Computed values

| Formula | System | Method | Remark | Result |
|---|---|---|---|---|
| silanol-terminated SiO2 (α-cristobalite, (101) face) with 4.9 single ≡Si–OH sites per nm² | C atom (in C4H11HfO3; bonded to 2 H, O and C; one of 2 alike) of the adsorbed product of the step O-Hf(OEt)3* + H2O → O-Hf(OH)(OEt)2* + EtOH (earlier: Hf(OEt)4 monomer binds at O-H and loses OEt as EtOH), coverage 0.61 per nm² | PBEsol ΔSCF on r2SCAN+rVV10 geometries | not checked against measurements; the product may have lower forms | core-level C 1s binding-energy shift (relative to C bonded to 2 H, O and C in gaseous Hf(OEt)4) -0.12 eV |
| amorphous Al2O3 with 7.2 OH per nm² | C atom (in a molecule with no bond to the surface; bonded to H and 2 C; one of 5 alike) of intact adsorbed PhSH, coverage 0.90 per nm² | r2SCAN ΔSCF on r2SCAN+rVV10 geometries | not checked against measurements; one small patch, and a learned potential made the glass; the surface is metastable, as it has a lower form | core-level C 1s binding-energy shift (relative to C bonded to H and 2 C in gaseous PhSH, a mean over 5 such atoms) -0.20 eV; initial-state part of the C 1s shift (relative to C bonded to H and 2 C in gaseous PhSH, a mean over 5 such atoms) 0.67 eV; final-state (screening) part of the C 1s shift (relative to C bonded to H and 2 C in gaseous PhSH, a mean over 5 such atoms) -0.87 eV |